First-principles data

Ba4SrAu (P21/m), (010) surface, 4.2 Å film by r2SCAN -> WF 2.2 eV
tetragonal ScCoNiGe₂ (100) surface (No. 119), film thickness 5.7 Å by r2SCAN (remark: doubtful) -> WF 4.1 eV
triclinic ordered MgTe₀.₂₅Se₀.₂₅S₂.₅ (No. 2) by HSE06 (remark: doubtful: it includes the strain energy of another functional's geometry) -> formation energy referenced to the C2/c phases of Mg₂TeS₅ and Mg₂SeS₅ -2.606 meV/atom
tetragonal Li₂TlAsS₄ (No. 121) by r2SCAN -> second-order elastic constant C44 12.33 GPa, Poisson's ratio (Voigt–Reuss–Hill average) 0.299, polycrystalline longitudinal sound velocity 3.596 km s⁻¹, transverse wave speed cT in a polycrystalline solid 1.925 km s⁻¹, Debye temperature ΘD from the average sound velocity 226.0 K
NbW2Mo (F-43m) by r2SCAN -> density of states within about 0.2 eV of the Fermi energy 0.420 states/eV per atom, avg. Fermi velocity vF 7.858 10⁵ m/s
trigonal Pd₇Ag₂ (No. 162) by SevenNet-l3i5 (machine-learned potential) (remark: without LO-TO splitting) -> top zone-centre optical mode 181 1/cm
tetragonal ordered LaP₀.₂Sb₀.₈ (001) surface (No. 139), film thickness 15.9 Å by r2SCAN -> WF 3.8 eV
tetragonal CaSc₄Zn₅ (101) surface (No. 123), film thickness 9.9 Å by r2SCAN -> average nearest-neighbor distance ⟨dNN⟩ 2.847 angstrom, film thickness t from the outermost nuclear positions 9.270 angstrom, minimum distance between any two atoms 2.754 angstrom
Mg2Cd5S5Se2 (Cm), Cl substituting for S (site 5 of 5), 10% Cl by PBEsol -> calculated largest gap near EF 1.045 eV, calculated occupied-unoccupied gap 0.000 eV
TaW5Au2 (P-4m2) by PET-OMAD-S (machine-learned potential) -> transverse wave speed cT in a polycrystalline solid 1.907 km s⁻¹, Debye temperature ΘD from the average sound velocity 253.8 K
tetragonal La₅AlSe₈ (No. 82), Vac_La× (site 2 of 2), vs. pure elements, 28 atoms/cell by SevenNet-0 (machine-learned potential) -> formation energy 2.3 eV
LaNi6Cu6 (C2/m) by PBEsol -> density of states within about 0.4 eV of the Fermi energy 0.841 states/eV per atom
Y8FeGa2 (C2/m), (110) surface, 14.3 Å film by r2SCAN+rVV10 -> surface energy 1.2 J/m2
pyrite-type lead dioxide, In_Pb, 1 out of 8 by r2SCAN -> length of lattice vector a 5.356 angstrom, ⟨dNN⟩ (dopant site, 6-fold coordination) 2.189 angstrom, atomic volume change ΔΩ/Ω0 -0.583 %
trigonal RbMgSbBr₆ (No. 149), Cl_Br, 2.78% Cl doping by HSE06 -> calculated largest gap near EF 3.789 eV, calculated occupied-unoccupied gap 3.789 eV
Zr2GaSb3 (P-4m2), Ta substituting for Zr, 1 in 8 by HSE06 (remark: doubtful: it includes the strain energy of another functional's geometry) -> substitutional energy 1.4 eV